compound; case; method; remark; result
amorphous phase of InGaZnO4 (270 K/ps quench); "O atom (bonded to 1 In, 1 Ga and 1 Zn; 3.40 Å from the defect) at interstitial H (charge -1; as a hydroxyl; nearest metals Ga at 2.2 Å, Ga at 2.3 Å, Ga at 2.6 Å, Zn at 2.7 Å and Ga at 2.8 Å)"; DFT-r2SCAN; "such values missed their lab check; a learned potential made the glass; metals trap two of the electrons, and in HSE06 such forms are almost never as stable as charge +1; includes a lasting rearrangement of the glass"; "nuclear quadrupole coupling constant C_Q of ¹⁷O 5.12 MHz; asymmetry parameter η of the electric field gradient tensor 0.71"
non-crystalline Ga2O3; "O atom (neighbours Ga at 1.84 Å (which has 4 O), Ga at 1.90 Å (5 O), Ga at 1.91 Å (3 O); 3.06 Å from the defect) at an O vacancy (charge 0; the missing O was bonded to 3 Ga; nearest metals Ga at 1.5 Å, Ga at 1.7 Å, Ga at 2.2 Å, Ga at 3.3 Å and Ga at 3.5 Å)"; HSE06 on r2SCAN geometries; "such values missed their lab check; a learned potential made the glass"; "nuclear quadrupole coupling constant C_Q of ¹⁷O 5.81 MHz; asymmetry parameter η of the electric field gradient tensor 0.21"
amorphous oxide with a metal composition of In:Ga:Zn = 2:1:1; O atom (bonded to 2 In and 1 Zn at 1.96 to 2.10 Å), pristine structure from quench run 2; HSE06 on r2SCAN geometries; "such values missed their lab check; a learned potential made the glass"; nuclear quadrupole coupling constant C_Q of ¹⁷O 2.98 MHz
amorphous oxide with a metal composition of In:Ga:Zn = 1:3:2; "O atom (bonded to 2 Ga and 1 Zn; 2.70 Å from the defect) at interstitial H (charge -1; as H on metal; nearest metals Ga at 1.6 Å, Zn at 2.0 Å, Ga at 2.6 Å, Ga at 2.9 Å and Ga at 3.0 Å)"; DFT-r2SCAN; "such values missed their lab check; a learned potential made the glass; usually not the lowest form at this charge"; "nuclear quadrupole coupling constant C_Q of ¹⁷O 3.73 MHz; asymmetry parameter η of the electric field gradient tensor 0.65"